Simulation summary

Crystal  System  Method  Remark  Result
amorphous indium gallium oxide with an atomic In:Ga ratio of 3:1  In atom (with a share of the trapped electrons; neighbours O at 2.15, 2.18, 2.21 and 2.29 Å; nearest metal In at 3.12 Å; 3.82 Å from the defect) at interstitial H (charge -1; as a hydroxyl; nearest metals In at 2.6 Å, In at 2.6 Å, In at 3.2 Å, Ga at 3.2 Å and In at 3.3 Å)  r2SCAN  such values missed their lab check, which had only other elements; a learned potential made the glass; it may ionize in a larger cell; metals trap two of the electrons, and in HSE06 such forms are almost never as stable as charge +1  quadrupole coupling C_Q of ¹¹⁵In 153 MHz; field-gradient asymmetry η 0.71
a-In₂O₃  In atom (bonded to 4 O; to 5 O without the defect; 2.64 Å from the defect) at an O vacancy (charge +2; the missing O was bonded to 3 In; nearest metals In at 2.2 Å, In at 2.6 Å, In at 2.7 Å, In at 3.4 Å and In at 3.7 Å)  HSE06 on r2SCAN geometries  such values missed their lab check, which had only other elements; a learned potential made the glass; includes a lasting rearrangement of the glass  quadrupole coupling C_Q of ¹¹⁵In 348 MHz
amorphous oxide with a metal composition of In:Ga:Zn = 5:1:3  In atom (bonded to 6 O at 2.11 to 2.37 Å), undefected host, quenched structure no. 1  HSE06 on r2SCAN geometries  such values missed their lab check, which had only other elements; a learned potential made the glass  quadrupole coupling C_Q of ¹¹⁵In 228 MHz
amorphous In-Ga oxide (In:Ga = 1:1)  In atom (neighbours O at 2.07, 2.08, 2.16 and 2.27 Å; H at 1.89 Å; nearest metal Ga at 2.95 Å; 1.89 Å from the defect) at interstitial H (charge -1; as H on metal; nearest metals In at 1.9 Å, In at 2.0 Å, Ga at 2.6 Å, In at 2.9 Å and Ga at 3.4 Å)  r2SCAN  such values missed their lab check, which had only other elements; a learned potential made the glass; usually not the lowest form at this charge; includes a lasting rearrangement of the glass  quadrupole coupling C_Q of ¹¹⁵In 209 MHz; field-gradient asymmetry η 0.88
a-InGaZnO₄  In atom (bonded to 6 O at 2.11 to 2.56 Å), undefected host, quenched structure no. 5  LAK on r2SCAN geometries  such values missed their lab check, which had only other elements; a learned potential made the glass  quadrupole coupling C_Q of ¹¹⁵In 140 MHz
amorphous oxide with a metal composition of In:Ga:Zn = 3:1:2  In atom (bonded to 6 O; 3.23 Å from the defect) at an O vacancy (charge +2; the missing O was bonded to 1 In and 2 Zn; nearest metals Zn at 2.2 Å, In at 2.6 Å, Zn at 2.9 Å, Zn at 3.2 Å and In at 3.2 Å)  LAK on r2SCAN geometries  such values missed their lab check, which had only other elements; a learned potential made the glass  quadrupole coupling C_Q of ¹¹⁵In 225 MHz
amorphous oxide with a metal composition of In:Ga:Zn = 2:1:1  In atom (bonded to 6 O at 2.19 to 2.27 Å), undefected host, quenched structure no. 3  HSE06 on r2SCAN geometries  such values missed their lab check, which had only other elements; a learned potential made the glass  quadrupole coupling C_Q of ¹¹⁵In -116 MHz
amorphous In-Ga-Zn oxide (In:Ga:Zn = 2:2:1)  In atom (bonded to 5 O; 3.20 Å from the defect) at interstitial H (charge +1; as a hydroxyl; nearest metals Ga at 2.3 Å, Ga at 2.4 Å, Ga at 2.6 Å, Zn at 2.7 Å and In at 2.7 Å)  r2SCAN  such values missed their lab check, which had only other elements; a learned potential made the glass  quadrupole coupling C_Q of ¹¹⁵In 137 MHz; field-gradient asymmetry η 0.55
amorphous In-Ga-Zn oxide (In:Ga:Zn = 10:1:1)  In atom (bonded to 5 O and 1 H; to 6 O without the defect; 2.39 Å from the defect) at an O vacancy holding one H (charge +1; as H on metal; the missing O was bonded to 2 In and 1 Ga; nearest metals Ga at 2.0 Å, In at 2.4 Å, In at 2.7 Å, In at 3.1 Å and In at 3.3 Å)  HSE06 on r2SCAN geometries  such values missed their lab check, which had only other elements; a learned potential made the glass; the sign means little, as η is near 1  quadrupole coupling C_Q of ¹¹⁵In 260 MHz
amorphous oxide with a metal composition of In:Ga:Zn = 1:1:2  In atom (bonded to 4 O; to 5 O without the defect; 2.32 Å from the defect) at an O vacancy (charge +2; the missing O was bonded to 1 In, 1 Ga and 2 Zn; nearest metals Zn at 1.7 Å, In at 2.3 Å, Ga at 2.5 Å, Zn at 3.1 Å and Zn at 3.3 Å)  HSE06 on r2SCAN geometries  such values missed their lab check, which had only other elements; a learned potential made the glass; includes a lasting rearrangement of the glass  quadrupole coupling C_Q of ¹¹⁵In 272 MHz
amorphous oxide with a metal composition of In:Ga:Zn = 1:3:2  In atom (bonded to 5 O at 2.06 to 2.31 Å), undefected host, quenched structure no. 4  HSE06 on r2SCAN geometries  such values missed their lab check, which had only other elements; a learned potential made the glass; the sign means little, as η is near 1  quadrupole coupling C_Q of ¹¹⁵In -190 MHz
amorphous In-Ga-Zn oxide (In:Ga:Zn = 5:1:6)  In atom (bonded to 6 O; 2.71 Å from the defect) at an O vacancy holding one H (charge +1; as H on metal; the missing O was bonded to 2 In and 2 Zn; nearest metals Zn at 2.2 Å, In at 2.2 Å, Zn at 2.6 Å, Zn at 2.6 Å and In at 2.7 Å)  HSE06 on r2SCAN geometries  such values missed their lab check, which had only other elements; a learned potential made the glass; the sign means little, as η is near 1  quadrupole coupling C_Q of ¹¹⁵In 294 MHz